DFT-r2SCAN predicts that Hf$_5$MnZn$_4$ [P4/mmm] has a shear modulus G of 63.9 GPa, a Young's modulus of elasticity of 165 GPa, a Poisson ratio of 0.29, a ρ$_{calc}$ of 11.6 g/cm^3, an incompressibility K of 133 GPa and a universal anisotropy of 0.79.
r2SCAN+rVV10 gives Cs$_2$AgRuCl$_6$ [Fm$\bar{3}$m] a n(Cs 5p) per atom summed over filled states of 6.0, a mean energy of the filled cesium 5p states measured from the valence band edge of -7.37 eV, a n(Ag 4d) per atom summed over filled states of 9.8, a mean energy of the filled silver 4d states measured from the valence band edge of -3.03 eV, a n(Ru 4d) per atom summed over filled states of 6.6 and a mean energy of the filled ruthenium 4d states measured from the valence band edge of -2.21 eV.
DFT-r2SCAN predicts that the 193Ir Mössbauer spectrum of Zr4MnIr3 [I4/mmm] has a ⟨δ⟩ relative to Ir metal of 1.88 mm/s.
DFT-r2SCAN gives Rb3NpGe2O8 [C2/m] a Np spin moment magnitude (with SOC) of 1.67 μ_B and a net spin magnetisation including spin-orbit coupling of 1.88 μB per formula unit.
DFT-r2SCAN predicts that CePdIn$_5$ [P4/mmm] has a density of electronic states at ε$_F$ of 0.54 per eV per atom.
DFT-r2SCAN gives Sr$_2$RhZn [Amm2] a R at λ = 450 nm of 49 %, a R at λ = 550 nm of 53 %, a R at λ = 633 nm of 50 % and a R at λ = 650 nm of 51 %.
DFT-r2SCAN predicts that BaAgAuS2 [Cmme] has a cell volume per atom of 23.4 Å^3/atom.
DFT-HSE06 gives Rb$_6$BaI$_8$ [Fm$\bar{3}$m] a computed band gap of 5.05 eV.
DFT-r2SCAN predicts that TiTa$_2$Mo [P4/mmm] has a ρ$_{calc}$ of 12.2 g/cm^3.
DFT-r2SCAN gives LaGeSi [I$\bar{4}$m2] a ρλ figure of merit along the worst transport axis of 15.5 ×10⁻¹⁶ Ω m².
r2SCAN+U gives MgCrF$_5$ [Immm] an a-axis electron effective mass of 0.53 m_e, an electron mass parallel to the b-axis of 7.0 m_e and a m$_e$* along c of 18 m_e.
r2SCAN+rVV10 gives Rb$_4$Tl$_2$S$_5$ [P$\bar{1}$] a mean net atomic charge of Rb from Bader analysis of 0.82 e, a mean net atomic charge of Tl from Bader analysis of 0.87 e and a mean net atomic charge of S from Bader analysis of -1.00 e.
DFT-r2SCAN predicts that WMoNiRu [Pmmm] has a Fermi-level DOS projected onto W 5d orbitals (per eV per W atom) of 0.51, a Fermi-level DOS projected onto Mo 4d orbitals (per eV per Mo atom) of 0.67, a Fermi-level DOS projected onto Ni 3d orbitals (per eV per Ni atom) of 0.44 and a Fermi-level DOS projected onto Ru 4d orbitals (per eV per Ru atom) of 0.58.
r2SCAN+rVV10 gives Sr2MnGaTe5 [Cmc21] a B$_0$ of 28 GPa.
DFT-r2SCAN predicts that KNa2PO3S [Cm] has a mean net atomic charge of K from Bader analysis of 0.85 e, a mean net atomic charge of Na from Bader analysis of 0.87 e, a mean net atomic charge of P from Bader analysis of 3.42 e, a mean net atomic charge of O from Bader analysis of -1.60 e and a mean net atomic charge of S from Bader analysis of -1.22 e.
DFT-r2SCAN gives LaTa$_2$Ru$_3$ [P4/mmm] a n(Ru 4d) per atom summed over filled states of 7.3 and an occupied Ru 4d band center relative to the Fermi level of -2.72 eV.